{"compound": "AgRhTeO₆", "space_group": "P3̄1c", "method": "r2SCAN", "states at Fermi level with spin-orbit coupling [per eV per atom]": 0.50}
{"compound": "Sr₃Mn₂FeO₉", "space_group": "P3̄m1", "method": "r2SCAN+U", "mean on site force constant (Sr) [N/m]": 94, "mean on site force constant (Mn) [N/m]": 340, "mean on site force constant (Fe) [N/m]": 216, "mean on site force constant (O) [N/m]": 156}
{"compound": "CaZn₂", "space_group": "Imma", "method": "r2SCAN", "highest phonon frequency [cm-1]": 206, "mean phonon frequency [cm-1]": 132, "Debye temperature of the mean phonon frequency [K]": 252, "widest phonon gap [cm-1]": 0, "zero point energy [meV/atom]": 24.5, "isochoric specific heat at 298 K [J/(g K)]": 0.422}
{"compound": "BiScIrO6", "space_group": "P-31c", "method": "r2SCAN", "rms displacement along one axis at 298 K (Bi) [Å]": 0.088, "rms displacement along one axis at 298 K (Sc) [Å]": 0.081, "rms displacement along one axis at 298 K (Ir) [Å]": 0.065, "rms displacement along one axis at 298 K (O) [Å]": 0.093}
{"compound": "Mg₂RhIrO₈", "space_group": "Cmmm", "method": "r2SCAN", "remark": "may be too low, without LO-TO splitting", "highest phonon frequency [cm-1]": 816}
{"compound": "PtTe2F", "space_group": "C2/m", "system": "at 300 K", "method": "r2SCAN+rVV10", "median speed (heat carriers along the best direction) [km/s]": 1.9, "median lifetime (heat carriers along the best direction) [ps]": 12}
{"compound": "NaSnP", "space_group": "P63mc", "method": "r2SCAN", "refractive indices for light polarised (across c)": 3.189, "refractive indices for light polarised (along c)": 2.581}
{"compound": "CuGa₂AsSe₂", "space_group": "Cmc2₁", "method": "r2SCAN", "non-polar reference's energy above the crystal [meV/atom]": 244}
{"compound": "LaPtIn", "space_group": "P6̄2m", "method": "PBEsol + SOC", "phonon energy below which half of the resistivity at 77 K lies [meV]": 9.9}
{"compound": "α-CrO(OH)", "space_group": "R3m", "method": "r2SCAN+U+rVV10 and HSE06", "remark": "signs depend on the cell's orientation", "piezoelectric stress coefficient (e15) [C/m²]": 0.13, "piezoelectric stress coefficient (e22) [C/m²]": -0.04, "piezoelectric stress coefficient (e31) [C/m²]": 1.25, "piezoelectric stress coefficient (e33) [C/m²]": 4.08}
{"compound": "MgHgSe₂", "space_group": "Cm", "system": "absolute temperature 300 K", "method": "r2SCAN+rVV10", "frequency below which heat is carried (50%) [cm-1]": 39, "frequency below which heat is carried (90%) [cm-1]": 178}
{"compound": "Ca₅Ta₄O₁₅", "space_group": "P3̄c1", "method": "r2SCAN", "mean phonon frequency (Ca) [cm-1]": 210, "mean phonon frequency (Ta) [cm-1]": 184, "mean phonon frequency (O) [cm-1]": 434}